{"formula": "(1 1 -2 11)[1-100] symmetric tilt grain boundary in hcp Ru", "xc": "RPBE", "remark": "not checked against measurements", "ideal work of separation [J/m²]": 3.56}
{"formula": "Σ21 (541)[-111] symmetric tilt grain boundary in bcc W", "xc": "r2SCAN meta-GGA", "remark": "not checked against measurements", "ideal work of separation [J/m²]": 4.93}
{"formula": "β-Sn (334)[1-10] symmetric tilt grain boundary", "xc": "RPBE", "remark": "not checked against measurements; a lower structure may exist; the work of separation may be too high; the boundary is a wide layer", "ideal work of separation [J/m²]": 0.43}
{"formula": "L1_2 Al3Sc(111)/Cl/L1_2 Al3Sc(111) junction with 11.5 Cl atoms/nm²", "case": "listed from the bottom up, close-packed rows parallel, the two leads aligned", "xc": "r2SCAN meta-GGA", "remark": "this method missed its lab check; an idealized interface; the parted faces rebuild; a small or negative work is unsure; a lower structure may exist", "W_sep at the weakest cut [J/m²]": 0.13}
{"formula": "Σ57 (871)[-111] symmetric tilt grain boundary in fcc Rh", "xc": "r2SCAN meta-GGA", "remark": "not checked against measurements; a lower structure may exist; the work of separation may be too high; may not be converged; may depend on the cell's size", "ideal work of separation [J/m²]": 4.11}
{"formula": "the (11-21) twin boundary in WC-type TaN", "xc": "r2SCAN meta-GGA", "remark": "not checked against measurements", "ideal work of separation [J/m²]": 4.79}
{"formula": "the (111)[1-10] symmetric tilt grain boundary in rutile TiO2", "xc": "DFT (PBEsol)", "remark": "not checked against measurements; may depend on the cell's size", "ideal work of separation [J/m²]": 1.76}
{"formula": "C54 TiSi2(001)/TiSi2(001) interface with 6.8 N atoms/nm²", "case": "listed from the bottom up, close-packed rows parallel, with a the shortest axis and c the longest", "xc": "RPBE", "remark": "the same calculation in r2SCAN missed its lab check; an idealized interface", "W_sep at the weakest cut [J/m²]": 1.70}
{"formula": "the fcc Ir(111) / 12.1 B atoms per nm² / fcc Ir(111) junction", "case": "listed from the bottom up, close-packed rows parallel, the two leads twinned", "xc": "RPBE", "remark": "the same calculation in r2SCAN missed its lab check; an idealized interface", "W_sep at the weakest cut [J/m²]": 3.72}
{"formula": "(21-33) twin boundary in A3 Ti", "xc": "r2SCAN meta-GGA", "remark": "not checked against measurements; r2SCAN puts another bulk phase lower; a lower structure may exist; may depend on the cell's size; the boundary is a wide layer", "ideal work of separation [J/m²]": 3.47}
{"formula": "Σ41 (443)[1-10] symmetric tilt grain boundary in bcc Ta", "xc": "DFT (PBEsol)", "remark": "not checked against measurements; may depend on the cell's size", "ideal work of separation [J/m²]": 4.48}
{"formula": "8 Cl atoms/nm² at the interface between CsCl-type RhAl(110) and CsCl-type RhAl(110)", "case": "listed from the bottom up, close-packed rows parallel", "xc": "RPBE", "remark": "the same calculation in r2SCAN missed its lab check; an idealized interface; a small or negative work is unsure", "W_sep at the weakest cut [J/m²]": -0.10}
{"formula": "Σ = 3 [1-10] (22-1)//(001) asymmetrical tilt boundary in NaCl-type TaC", "xc": "r2SCAN meta-GGA", "remark": "not checked against measurements; may not be converged", "ideal work of separation [J/m²]": 3.37}
{"formula": "the MnP-type NiSi(010) / 7 F atoms per nm² / MnP-type NiSi(010) junction", "case": "listed from the bottom up, close-packed rows parallel", "xc": "RPBE", "remark": "the same calculation in r2SCAN missed its lab check; an idealized interface; a lower structure may exist", "W_sep at the weakest cut [J/m²]": 0.54}
{"formula": "Σ33 [1-10] symmetrical tilt boundary with a (554) boundary plane in f.c.c. copper", "xc": "RPBE", "remark": "not checked against measurements; the work of separation may be too high; may not be converged; may depend on the cell's size", "ideal work of separation [J/m²]": 1.94}
{"formula": "Σ9 (552)/(-1-12)[1-10] asymmetric tilt grain boundary in CsCl-type NiAl", "xc": "RPBE", "remark": "not checked against measurements; the cut leaves faces that lie above the crystal's plain ones; may depend on the cell's size", "ideal work of separation [J/m²]": 2.67}